crystal & symmetry & system & theory & result \\
\hline
orthorhombic Zn₂IrBa & Cmcm, orthorhombic & - & r²SCAN & V/N 23.0 Å³/atom \\
rhombohedral Mo₃N₂ & R3̄m, rhombohedral & (101̄1) surface plane & r²SCAN & WF 4.50 eV \\
tetragonal CoMn₄As₄ & I4/m, tetragonal & - & r²SCAN & heat of formation -0.37 eV atom⁻¹ \\
trigonal Pb₂Ta₃Hf₄C₆ & P3̄m1, trigonal & - & r²SCAN & D_calc 12.99 g/cm3; energy relative to competing phases 69 meV per atom; cohesive energy per atom 7.47 eV atom⁻¹; density of states at the Fermi level 0.41 per eV per atom \\
monoclinic TcCsO₂F₄ & Cm, monoclinic & - & r2SCAN+rVV10 & heat of formation -2.29 eV atom⁻¹ \\
Sr4Bi3F17 & R-3 & - & r2SCAN+rVV10 & shear modulus 37 GPa; Young's modulus 97 GPa \\
trigonal Ac₂O₂Te & P3̄m1, trigonal & - & r²SCAN & shear modulus 42 GPa; Young's modulus 107 GPa \\
MnCo3Al4 & R-3m & - & r²SCAN & D_calc 5.83 g/cm3; energy relative to competing phases 52 meV per atom; cohesive energy per atom 4.40 eV atom⁻¹; density of states at the Fermi level 0.32 per eV per atom \\
K2Sn3O7 & P-1 & - & G0W0@r2SCAN (with r2SCAN's spin-orbit coupling added) & computed spin-orbit-corrected G0W0 minimum direct gap 4.89 eV; computed minimum direct gap minus fundamental gap from G0W0 with spin-orbit coupling 0.02 eV \\
monoclinic AlTe & P2₁/c, monoclinic & - & r2SCAN+rVV10 & computed VBM–CBM gap 1.08 eV \\
rhombohedral WBSe₃ & R3m, rhombohedral & (112̄0) surface plane & r2SCAN+rVV10 & surface energy per unit area 1.50 J/m² \\
hexagonal Al₃Ag₂Ba & P6/mmm, hexagonal & - & r²SCAN & shear modulus 41 GPa; Young's modulus 102 GPa \\
hexagonal Ga₁₂CaO₁₉ & P6₃mc, hexagonal & - & HSE & magnetization M 0.00 Bohr magnetons per atom \\
trigonal UH₂P₂O₆ & P3̄m1, trigonal & - & r2SCAN+rVV10 & D_calc 4.44 g/cm3; energy relative to competing phases 7 meV per atom; cohesive energy per atom 5.44 eV atom⁻¹ \\
trigonal Sc₈B₈N₃Cl & P3m1, trigonal & - & r²SCAN & flatness of the Wulff polyhedron 3.84; Wulff area fraction of the main facet family 66 %; weighted surface energy γ̄ (Wulff shape) 1.08 J/m²; E_form (5 nm NP) -1.204 eV atom⁻¹ \\
trigonal ThB₂O₅ & P3₁21, trigonal & - & r²SCAN & bulk modulus K 216 GPa \\